The (100) surface of MgSnO2 (Ama2) (14.5 Å film) was studied in DFT (PBEsol), where its computed band gap equals 1.8 eV.
Within HSE06 hybrid DFT, orthorhombic HfCu2Ni intermetallic (No. 31) is found to have a computed band gap of 0.0 eV.
Within HISS+SOC, a (010) slab of monoclinic Cu2CdGeS3Te (No. 8) (film thickness 7.9 Å) is found to have a computed band gap of 2.8 eV.
Within HSE06 hybrid DFT, the (10-11) surface of SrAg2Te2 (P-3m1) (10.6 Å film) is found to have a computed band gap of 2.0 eV.
Within HSE06 hybrid DFT, the (010) surface of Ti4CN3 (P2/c) (12.0 Å film) is found to have a computed band gap of 0.0 eV.
A (100) slab of tetragonal K2NaTiOF5 (No. 107) (film thickness 5.9 Å) was studied in HSE12s, where its computed band gap equals 6.7 eV.
tetragonal Ti5NbSb2 (titanium niobium antimonide) (No. 115) was studied in DFT-LDA, where its computed band gap equals 0.0 eV.
Within SCAN+rVV10, monoclinic InGa3V4O16 (indium gallium vanadium oxide) (No. 5) is found to have a computed band gap of 2.0 eV.